According to RPBE on r2SCAN geometries, a Pd atom occupying a C lattice site in MoC (space group P-6m2) (chemical potentials bounded by the elemental phases or spontaneous vacancy formation, competing compounds not considered) (remark: not checked against measurements) has a heat of solution of bulk palladium at the Mo-rich limit of 6.35 eV and a heat of solution of bulk palladium at the C-rich limit of 6.72 eV. At the r2SCAN+rVV10 level, an O atom (in C9H21O3Ti; bonded to C and Ti) of the adsorbed product of the step O-H* + Ti(OiPr)4 → O-Ti(OiPr)3* + iPrOH on OH-terminated bixbyite In2O3(111) with a bridging OH density of 3.4 nm⁻² (at a coverage of 0.56/nm²) (remark: the product may have lower forms) shows an O–C bond length of 1.42 Å, an O–Ti bond length of 1.80 Å and a height relative to the topmost heavy atom of the surface before adsorption of 3.1 Å. At the HSE level, a complex of Te on a lattice site and the O interstitial in Si (charge +1, spin 1/2, about Cs symmetry, nucleus: Si with 3 Si at 2.33 to 2.34 Å and 1 Te at 2.58 Å, 4.44 Å from the atom with the most spin) (remark: probably depends on the cell's size; the isotropic part lacks core polarization) shows a ²⁹Si A-tensor principal component of least magnitude of -0.53 MHz, a ²⁹Si principal hyperfine coupling constant (intermediate in magnitude) of -0.80 MHz and a largest-magnitude principal component of A(²⁹Si) of -22.0 MHz. At the GGA-PBEsol level, the band of the Si-O stretch of OH bonded to Si (mixed with the motion of the slab's own bonds; the higher in wavenumber of 2 such; 2 modes per cell) at the reacting site before the step O-HfCl3* + N2H4 → O-HfCl2(NHNH2)* + HCl (earlier: HfCl4 binds at O-H and loses Cl as HCl) on α-cristobalite SiO2(101) surface with 4.9 single silanol groups per nm² (cell area 1.6 nm²) (remark: not checked against measurements; rough, from few k-points) shows an in-plane IR intensity per cell (x + y) of 170 km/mol. At the r²SCAN level, Co on Ru's site at the coherent twin boundary on (10-11) in Ru (space group P63/mmc) (remark: not checked against measurements) shows a ΔE_seg (smaller-volume site in the fault plane, negative = segregation favored) of -0.380 eV. According to HSE06 on r2SCAN+rVV10 geometries, HfO2 (monoclinic, P21/c) with La at 12.5% of the cation sites, clustered on neighbouring sites, and charge-balancing vacancies at 3.12% of the O sites (variable-cell relaxation to zero stress, Hf28La4O62 supercell) (remark: not checked against measurements; the polar phase is strongly distorted) has a relative energy (polar Pca2_1 phase = 0) of -25.5 meV per formula unit. According to r²SCAN, ZrN (space group Fm-3m) (compressive loading in the [111] direction, uniaxial stress state) (remark: not checked against measurements) has an ideal compressive strength (first maximum of the true stress) of 55.3 GPa, a compressive ε_eng at σ_peak of 20 % and a σ_ideal/E of 0.169. At the level of a collision-limit estimate on PBE0-D3(BJ), the gas-phase reaction AlBr3(py) → AlBr3 + pyridine (py: pyridine) (remark: not checked against measurements) shows an upper bound on log10(k∞/s⁻¹) at 200 °C of 0.2. At the PW6B95-D3(BJ)//ωB97X-D3(BJ) level, the prereaction complex for gas-phase formation of RuH(CH3O)Cl2(CO)2 from RuCl2(CO)2 and CH3OH by oxidative addition (OA) (spin singlet) (remark: not checked against measurements) shows a relative enthalpy at 298 K (vs. separated reactants) of -116.4 kJ mol⁻¹. At the PBEsol ΔSCF on r2SCAN+rVV10 geometries level, a C atom (in C6H5CoO; bonded to O and Co, and to 3 Ti of the surface) of the adsorbed product of the step CoCp(CO)2 → Co(C5H5)(CO)* + CO* on Ti(0001) (clean surface) (at a coverage of 0.84/nm²) (remark: its lab check passed, but had no case like this; the product may have lower forms) shows a C 1s core-level binding energy (CLBE, Fermi-level reference, aligned to one measured peak) of 284.28 eV. At the r²SCAN level, an interstitial Ni in OSG (SiCOH) (a quarter of bridging linkages CH2) (q = 0, average of the lowest-energy sites of the cells) (remark: this method missed its lab check; the glass is a bond-switching model) shows a nearest-neighbor distance of Ni of 1.59 Å. According to r²SCAN, a complex of a S atom occupying an O lattice site and a Zn vacancy in ZnO (charge-state-specific ground-state geometry) (remark: not checked against measurements) has a relaxation volume in charge state 0 of 3.0 Å³, a dE_f/dε for biaxial strain in the (001) plane, tension positive, q = 0 of -77 meV/%, a lowest slope of formation energy vs. tensile strain among defect orientations, uniaxial stress along [100], charge 0 of -33 meV/% and a strain sensitivity of the defect formation energy under [100] uniaxial tensile stress, signed maximum over orientations (q = 0) of -14 meV/%.